Simulation summary

compound	space group	method	a [angstrom]	b lattice parameter [angstrom]	c-axis lattice parameter [angstrom]	crystallographic density D_x [g/cm³]	mean nearest-neighbour (NN) spacing [angstrom]	minimum distance from Nb to its nearest neighbors [angstrom]
Nb3Ru	No. 63	r2SCAN	6.453	9.083	4.558	9.441	2.779	2.778